DFT results

- SrCd6ZnAg3 [Amm2], at 4 GPa: HSEsol+SOC computed Eg 0.00 eV
- Cd₂Y [Cmcm]: r²SCAN computed Eg 0.00 eV